Simulation summary

We ran r²SCAN+D4 on gallium nitride (P-6m2, no. 187) and found that its density of states at the Fermi level is 0.186 states/eV per atom, its mean Fermi velocity is 5.035 10⁵ m/s and its energy relative to the wurtzite structure is 1007 meV/atom. When theta-aluminum oxide (-0.5% axial strain in the [010] direction) is calculated with PET-OMAD-S (machine-learned potential), the lowest optical phonon at the zone centre (negative if imaginary) is 191.7 cm⁻¹. When GeN8Si5 (Pm, no. 6) is calculated with PET-MAD-S 1.6 (machine-learned potential), the formation energy is -1.11 eV/atom. We ran DFT (PBEsol) on Al2GaN3 (P3m1, no. 156) (remark: doubtful: it includes the strain energy of another functional's geometry) and found that its formation energy is -1.13 eV/atom. When WMoS3Te (P3m1) (+3% biaxial strain in the (0001) plane, other dimensions held) is calculated with PET-OMat-S+D3(BJ) (machine-learned potential), the energy relative to the unstrained cell is 25.07 meV/atom and the mean in-plane stress, positive in tension is 6.694 GPa. We ran DFT (PBEsol) on TlGaBi2 (P4/mmm) (-1.6% uniaxial strain along [100]) and found that its lattice constant c is 4.984 Å, its density is 10.34 g/cm³, its mean distance to the nearest neighbour is 3.340 Å, its shortest distance from Bi to its first shell of neighbours is 3.340 Å, its longest distance from Bi to its first shell of neighbours is 3.462 Å and its mean transverse strain is 0.821 %. When ferroselite (iron diselenide) is calculated with hybrid DFT (HSE06), the theoretical smallest direct gap is 2.090 eV. When W2IrPt (Pmm2) (-2.25% biaxial strain in the (100) plane, other dimensions held) is calculated with WC, the density of states within about 0.2 eV of the Fermi level is 0.475 states/eV per atom and the mean Fermi velocity is 5.312 10⁵ m/s. We ran DFT (PBE) on tetragonal zirconium dioxide ((001) plane strained biaxially by +3.6%) and found that its lowest optical phonon at the zone centre (negative if imaginary) is -75.39 cm⁻¹, its mean electronic relative permittivity is 5.591, its long-wavelength refractive index (mean over directions) is 2.365 and its birefringence (extraordinary less ordinary index) is -0.246. Measurements on ZrO2 (tetragonal, P42/nmc) find a refractive index of 2.05 (film, visible region, approximate). Measurements on unstrained ZrO2 (baddeleyite, P21/c) find a size of the birefringence of 0.07 (single crystal, at 589 nm). Measurements on unstrained ZrO2 (tetragonal, P42/nmc) find an electronic permittivity of 4.9 (orientation average). We ran DFT (r2SCAN) on CdMg2S4Zn (Cm, no. 8) and found that its theoretical smallest direct gap is 2.744 eV. When C3Sn5 (Pmm2, no. 25) is calculated with PET-MAD-S 1.6 (machine-learned potential), the lowest optical phonon at the zone centre (negative if imaginary) is 58.88 cm⁻¹. When CaO2TeTi (P3m1, no. 156) is calculated with DFT (PBE), the bulk modulus is 84 GPa.